CuAg$_{2}$ (space group P4/mmm, no. 123) by r²SCAN => lattice parameter along the a axis 2.841 Å, length of lattice vector c 11.42 Å
Pd4Ag (space group Immm), (010) surface, 7.8 Å film by EAM (force field) => γ$_{surf}$ 1.48 J m-2
Al$_{2}$GaIn$_{2}$As$_{5}$ (space group Imm2, no. 44), neutral aluminum-on-indium antisite defect (site 1 of 2), 30-atom cell by HSE => computed largest eigenvalue gap in the neighborhood of the Fermi level 1.406 eV, computed energy separation between the highest filled and lowest empty states 1.406 eV
Ga2AlP2Sb (space group Imm2) by PET-MAD-S 1.6 (machine-learned potential) (remark: without LO-TO splitting) => highest Γ-point phonon frequency 423 cm^-1
trigonal Se, substitutional magnesium dopant, 3.7% Mg by r2SCAN+rVV10 => length of lattice vector c 5.029 Å, average of the 2 shortest interatomic distances from the doping site 2.595 Å, volumetric strain based on volume per atom -1.650 %
Sc2Ru12P7 (space group P-6), neutral Sc vacancy (15-fold site), 42-atom cell, from the pure elements by r²SCAN => defect formation energy 4.87 eV
ZrSe$_{3}$, sheet by r²SCAN => lattice parameter along the a axis 3.779 Å, lattice constant b 5.485 Å, separation of the outermost nuclei along the surface normal 6.213 Å
GaIr$_{2}$CaSi(100) slab (space group P4/nmm, no. 129), 6.2 Å film by r2SCAN+SOC => computed band gap 0.00 eV
AuGaBrI3 (space group P1), sheet, 1 layer by DFT-LDA (remark: doubtful) => E$_{vac}$ − E$_{CBM}$ 4.24 eV
Al$_{2}$InTi$_{3}$(101) slab (space group P4/mmm, no. 123), 8.4 Å film by rev-vdW-DF2 (remark: doubtful: it includes the strain energy of another functional's geometry) => γ$_{surf}$ 1.88 J m-2
VTaO$_{5}$ (space group Pnma, no. 62) by BLYP => computed largest eigenvalue gap in the neighborhood of the Fermi level 2.235 eV, computed energy separation between the highest filled and lowest empty states 2.235 eV
Bi$_{2}$CaSrBa$_{2}$ (space group P$\bar{4}$m2, no. 115) by HSE => DOS near E$_{F}$ (about ±0.4 eV) 1.012 states/eV per atom, formation energy referenced to the P4/nmm phases of BaCaBi and BaSrBi 6.525 meV/atom
IrIBr2 (space group C2) by rev-vdW-DF2 => average volume per atom 29.6 A^3/atom
CoPTe (space group Pca21), (010) surface, 11.6 Å film by TM (remark: doubtful: it includes the strain energy of another functional's geometry) => γ$_{surf}$ 0.97 J m-2
AgAu$_{4}$Mn(110) slab (space group P4/mmm, no. 123), 9.5 Å film by HSE (remark: not the ground state) => DOS near E$_{F}$ (about ±0.2 eV) 0.315 states/eV per atom, spin polarization around the Fermi energy -4.85 %, largest local spin magnetic moment μ$_{spin}$ 4.620 μB
TiNbSb (space group P4/nmm) by PET-OMat-S (machine-learned potential) => B$_{0}$ 132 GPa
Sn$_{2}$NbTeS$_{3}$Se$_{2}$ (space group Cm, no. 8) by MACE-MPA-0 (machine-learned potential) (remark: doubtful: it includes the strain energy of another functional's geometry) => formation enthalpy -0.43 eV atom⁻¹
Cr$_{2}$Sr$_{3}$O$_{8}$ (space group C2, no. 5), neutral vacant strontium site (10-fold site), 26-atom cell by GGA-PBEsol => DOS near E$_{F}$ (about ±0.4 eV) 0.452 states/eV per atom, spin polarization around the Fermi energy 54.35 %, total magnetization of the cell 1.998 μB, largest local spin magnetic moment μ$_{spin}$ 0.744 μB
Al$_{2}$Ga$_{2}$N$_{3}$P (space group R3m, no. 160) by GGA-PBEsol => DOS near E$_{F}$ (about ±0.4 eV) 0.102 states/eV per atom
NiB$_{4}$(11$\bar{2}$0) slab (space group R$\bar{3}$m, no. 166), 10.1 Å film by GGA-PBEsol => γ$_{surf}$ 2.52 J m-2
TaHf$_{2}$S$_{4}$Se$_{2}$ (space group C2/m, no. 12), sheet, 2 layers by SCAN+rVV10 => WF 5.25 eV
AuPt$_{5}$Mg$_{2}$ (space group Pbam, no. 55), neutral vacant magnesium site, 32-atom cell by GGA-PBEsol => DOS near E$_{F}$ (about ±0.4 eV) 0.789 states/eV per atom
Bi$_{2}$Rh$_{2}$Y(010) slab (space group Pmmn, no. 59), 7.1 Å film by rev-vdW-DF2 (remark: doubtful: it includes the strain energy of another functional's geometry) => γ$_{surf}$ 0.94 J m-2
NbVMo2B4 (space group Amm2), C substituting for B (site 1 of 3), 1 in 12 by r²SCAN => substitution energy 1.99 eV
AgMgCa$_{4}$ (space group P4/mmm, no. 123), neutral interstitial calcium, 24-atom cell, from the pure elements by PET-MAD-S 1.6 (machine-learned potential) => defect formation energy 2.09 eV
Ba4Sr2AlGaO2 (space group I4/mmm) by HSE => B$_{0}$ 35 GPa
NbTaN (space group Cm, no. 8) by MS2 (remark: doubtful: it includes the strain energy of another functional's geometry) => formation enthalpy -0.98 eV atom⁻¹
W₂TiMoSe₈ (space group No. 25) by GFN1-xTB (tight binding) (remark: doubtful: it relaxed to a cell whose proportions differ from the given one's by over 8%) => DOS near E$_{F}$ (about ±0.4 eV) 0.431 states/eV per atom
ThLi$_{2}$Br$_{6}$ (space group P$\bar{3}$1m, no. 162), sheet, 2 layers by r2SCAN+D3(BJ) => ionisation energy 7.83 eV
AlGa$_{6}$As$_{7}$ (space group R3, no. 146), neutral vacant arsenic site (site 1 of 3), 42-atom cell by r2SCAN+rVV10 (remark: doubtful) => total magnetization of the cell 0.500 μB, largest local spin magnetic moment μ$_{spin}$ 0.051 μB
IrBiSe (space group P213) by HSE => median optical excitation energy 3.672 eV
Pd$_{4}$Pt$_{3}$Hf(100) slab (space group Immm, no. 71), 9.8 Å film by r²SCAN => DOS near E$_{F}$ (about ±0.2 eV) 0.857 states/eV per atom